We ran SevenNet-0 (machine-learned potential) on InSc2AlO6 (space group R3) and found that its formation energy is -2.9 eV/atom.
When orthorhombic PtPdSi$_{2}$ (space group Pmn2$_{1}$) is calculated with DFT-PBE, the formation energy is -0.6 eV/atom.
When Ba4Si3GeO12 (space group P1) is calculated with vdW-DF-cx (remark: doubtful: it includes the strain energy of another functional's geometry), the formation energy is -3.0 eV/atom.
We ran SevenNet-l3i5 (machine-learned potential) on Al4P3As (space group R3m) and found that its formation energy is -0.6 eV/atom.
When orthorhombic HfZr$_{2}$C$_{3}$ (space group Immm) is calculated with SevenNet-0 (machine-learned potential), the formation energy is -0.9 eV/atom.
When monoclinic GaNbS$_{2}$Se$_{2}$ (space group Pm) is calculated with r²SCAN+rVV10 (remark: doubtful: it includes the strain energy of another functional's geometry), the formation energy is -0.8 eV/atom.
We ran MACE-MPA-0 (machine-learned potential) on HfZrSn2O8 (space group I-4) and found that its formation energy is -2.6 eV/atom.
When orthorhombic AgAlSeS (space group I2$_{1}$2$_{1}$2$_{1}$) is calculated with MACE-MPA-0 (machine-learned potential), the formation energy is -0.7 eV/atom.
When monoclinic Bi$_{2}$Sb$_{2}$TeS$_{5}$ (space group Cm) is calculated with PBE+D3(BJ), the formation energy is -0.4 eV/atom.
We ran DFT (LDA) on a 2D sheet of tetragonal CuSnO$_{2}$ (space group P4mm) (1 layer) and found that its formation energy is -0.9 eV/atom.
We ran rev-vdW-DF2 on rhombohedral PdPtSTe (space group R3m) and found that its formation energy is -0.3 eV/atom.
We ran DFT-PBEsol on orthorhombic BaSc$_{2}$HfO$_{6}$ (space group Pmc2$_{1}$) and found that its formation energy is -3.4 eV/atom.
We ran DFT-PBEsol on trigonal TaTi$_{5}$C$_{4}$Si$_{2}$ (space group P3m1) and found that its formation energy is -0.9 eV/atom.
We ran RPBE on MgZn3O4 (space group Cm) (remark: doubtful: it includes the strain energy of another functional's geometry) and found that its formation energy is -1.7 eV/atom.
When Al6P5N (space group P31m) is calculated with DFT-PBE, the formation energy is -0.7 eV/atom.
We ran DFT-PBEsol on monoclinic LuNbO$_{4}$ (space group P2/c) and found that its formation energy is -3.2 eV/atom.
We ran PET-OMAD-S (machine-learned potential) on trigonal Cd$_{6}$SeS$_{5}$ (space group P31m) and found that its formation energy is -0.6 eV/atom.
We ran PET-OMAD-S (machine-learned potential) on monoclinic Hf$_{3}$Zr$_{3}$SiC$_{2}$N$_{3}$ (space group Cm) and found that its formation energy is -1.3 eV/atom.
When rhombohedral Li$_{4}$TaBiNb$_{2}$O$_{12}$ (space group R3) is calculated with DFT-r2SCAN (remark: doubtful: it includes the strain energy of another functional's geometry), the formation energy is -2.5 eV/atom.
When tetragonal NbH (space group I4/mmm) is calculated with DFT-PBEsol, the formation energy is -0.2 eV/atom.
When Li2SiGeTa2O10 (space group C2) is calculated with SevenNet-l3i5 (machine-learned potential), the formation energy is -2.5 eV/atom.
We ran WC on tetragonal ordered Hf$_{0.5}$Zr$_{0.5}$O$_{2}$ (space group I4$_{1}$/a) (remark: doubtful: it includes the strain energy of another functional's geometry) and found that its formation energy is -3.6 eV/atom.
When monoclinic ordered Ga$_{0.375}$Al$_{0.625}$As (space group Cm) is calculated with DFT-r2SCAN, the formation energy is -0.6 eV/atom.
When monoclinic Co$_{2}$Cu (space group C2/m) is calculated with DFT-PBE, the formation energy is 0.1 eV/atom.
When orthorhombic Ga$_{3}$Al$_{2}$AsSb$_{4}$ (space group Imm2) is calculated with SevenNet-0 (machine-learned potential), the formation energy is -0.2 eV/atom.
We ran MACE-MPA-0+D3(BJ) (machine-learned potential) on CdZnO2 (space group Pmc21) and found that its formation energy is -1.4 eV/atom.
We ran DFT-r2SCAN on orthorhombic La$_{3}$Sn$_{7}$ (space group Cmmm) and found that its formation energy is -0.7 eV/atom.
When cubic Y$_{4}$Pt$_{4}$Sn$_{3}$Ge (space group P$\bar{4}$3m) is calculated with DFT-PBEsol, the formation energy is -1.0 eV/atom.
When TiO2(B) (space group C2/m) is calculated with SevenNet-l3i5 (machine-learned potential), the formation energy is -3.1 eV/atom. As measured, TiO2 (phase not stated) has a formation enthalpy of -944.7 kJ/mol (298 K).
We ran DFT-PBE on orthorhombic Rb$_{2}$Se$_{3}$ (space group Cmc2$_{1}$) (remark: doubtful: it includes the strain energy of another functional's geometry) and found that its formation energy is -0.8 eV/atom.
When LaCrGe3 (space group P63/mmc) is calculated with DFT-PBEsol, the formation energy is -0.5 eV/atom.
We ran SevenNet-l3i5 (machine-learned potential) on rhombohedral InScO$_{3}$ (space group R32) and found that its formation energy is -2.5 eV/atom.